DFT results

triclinic C6H4ClNO2 (P-1), under 4.5 GPa pressure; r2SCAN+D3(BJ); mean electron effective mass 1.06 electron masses
orthorhombic NiFeCo6 (Cmmm); GGA-PBEsol; density of states within about 0.2 eV of the Fermi level 1.109 states/eV per atom; spin polarisation near the Fermi level -70.44 %; shear modulus (Hill average) 107.4 GPa; Young's modulus (Hill average) 279.0 GPa; largest spin moment on one atom 2.492 μB; Poisson's ratio (Hill average) 0.299
monoclinic KSbI4 (C2/m); HSE06+D3(BJ); calculated band gap 2.03 eV
tetragonal MnCoIn (I4mm); DFT-LDA; formation energy 0.20 eV per atom
monoclinic Si8Ge3C3Sn2 (Pm), under 1.5 GPa pressure; WC; density of states within about 0.4 eV of the Fermi level 0.132 states/eV per atom
GeBiSbTe4 (P21/m); DFT-LDA; calculated smallest direct gap 0.495 eV [expt.: GeBiSbTe4 (trigonal, R-3m): band gap 0.2 eV]
C4H9NO2Se (P-1), +1% uniaxial strain along [010]; rVV10 (remark: doubtful); hole mass (harmonic mean over directions) 2.413 m_e
trigonal Pb4Zn4Se7Te (P3m1); r2SCAN meta-GGA; formation energy -0.58 eV per atom
monoclinic CaGe4O9 (C2); rigid-ion Morse (force field); shear modulus (Hill average) 45.38 GPa; Young's modulus (Hill average) 119.6 GPa; Poisson's ratio (Hill average) 0.318; longitudinal speed of sound in a polycrystal 6.217 km/s; transverse speed of sound in a polycrystal 3.212 km/s; elastic Debye temperature 457.7 K
BaAgGa6 (P4/mmm); GGA-PBEsol; elastic constant C44 34.58 GPa; Poisson's ratio (Hill average) 0.307; longitudinal speed of sound in a polycrystal 3.818 km/s; transverse speed of sound in a polycrystal 2.015 km/s; elastic Debye temperature 245.0 K
monoclinic SnF4 (C2/c); r2SCAN+rVV10; hole mass (harmonic mean over directions) 1.664 m_e
cubic NbInF3 (Pm-3m); HSE06 hybrid DFT (remark: doubtful: a missing or small moment may come from starting with too little spin, or none); calculated band gap 0.00 eV
tetragonal Ti3Pt4Bi4 (I-42m); WC (remark: doubtful: it includes the strain energy of another functional's geometry); formation energy -0.51 eV per atom
monoclinic MgZnO2 (C2/m), +3% (001) biaxial strain; GGA-PBEsol; mean electron effective mass 0.25 electron masses
monoclinic Cd2Sn2HgTe5 (Cm); PET-OMAD-S (machine-learned potential); shear modulus (Hill average) 20.01 GPa; Young's modulus (Hill average) 53.04 GPa; Poisson's ratio (Hill average) 0.326; longitudinal speed of sound in a polycrystal 3.184 km/s; transverse speed of sound in a polycrystal 1.620 km/s; elastic Debye temperature 177.3 K
monoclinic Hg2Zn2S3Te (Cm); r2SCAN meta-GGA; volume 24.8 Å³ per atom
orthorhombic PdZn4 (Immm), in the PdCu4 lattice; GGA-PBEsol; bulk modulus 232 GPa
orthorhombic Ru8GaGe2 (Immm); r2SCAN meta-GGA; volume 14.0 Å³ per atom
tetragonal CaAgTe2 (P4/mmm); vdW-DF-cx; volume 28.3 Å³ per atom
RhNiPt2Al4 (Imm2); GGA-PBEsol; calculated band gap 0.00 eV
rhombohedral Cd3HgZn3S7 (R3m); HSE06 hybrid DFT; calculated smallest direct gap 1.708 eV
cubic La2Ni2O7 (Fd-3m); BEEF-vdW; bulk modulus 148 GPa
tetragonal ScPb2TaO6 (P4/mbm), -1% axial strain in the [100] direction; r2SCAN meta-GGA; volume 13.4 Å³ per atom
cubic Sc3InO (Pm-3m); HSE06 hybrid DFT; volume 17.5 Å³ per atom